Simulation summary

compound  space group  system  theory  remark  result
Ga2TeS  -  sheet  HISS  -  electron affinity 3.86 eV
Sr₃Rh₄Zn₂ intermetallic  -  film, in (001) orientation,, slab thickness of about 8 Å, surface indexed in the ordered cell  WC+SOC  -  DOS near EF (about ±0.2 eV) 1.022 states/eV per atom
monoclinic Sr₃LaPt₈ intermetallic  Cm, monoclinic  neutral C interstitial defect (Cᵢ), 36-atom host supercell, chemical potentials taken from the elemental phases  HSE06 hybrid DFT  doubtful: it includes the strain energy of another functional's geometry  defect formation enthalpy ΔHf 1.85 eV
HfWMo2Si8  Cmmm  neutral H interstitial, 24-atom cell, from the pure elements  DFT (PBEsol)  -  defect formation enthalpy ΔHf 0.34 eV